First-principles data

Within PBEsol, TeSe7 (#221) is found to have a formation energy from the elements of 0.1 eV/atom.

ZrMoCN (P3m1) was studied in LDA, where its formation energy from the elements equals -0.9 eV/atom.

Within MACE-MPA-0 (machine-learned potential), GaIn4As2Sb3 (#160) is found to have a formation energy from the elements of -0.2 eV/atom.

Within PBEsol, K3CsSe6 (#8) is found to have a formation energy from the elements of -0.8 eV/atom.

TlLi3Te3 (#221) was studied in LDA (remark: doubtful: it includes the strain energy of another functional's geometry), where its formation energy from the elements equals -0.5 eV/atom.

Within PBE, InAl3P2As2 (#6) is found to have a formation energy from the elements of -0.4 eV/atom.

TiVRuC (P-3m1) was studied in PET-OMAD-S (machine-learned potential), where its formation energy from the elements equals -0.5 eV/atom.

Within PBEsol, SnMg2SiO6 (#9) is found to have a formation energy from the elements of -2.4 eV/atom.

Ga2SeS (#187) was studied in PET-OMat-S+D3(BJ) (machine-learned potential), where its formation energy from the elements equals -0.6 eV/atom.

Within PBEsol, Ga2TeSe (R-3m) is found to have a formation energy from the elements of -0.3 eV/atom.

GaIn3As2Sb2 (#156) was studied in PBEsol (remark: doubtful: it includes the strain energy of another functional's geometry), where its formation energy from the elements equals -0.1 eV/atom.

TaAs (tantalum arsenide) (#109) was studied in PET-OMat-S+D3(BJ) (machine-learned potential), where its formation energy from the elements equals -0.6 eV/atom.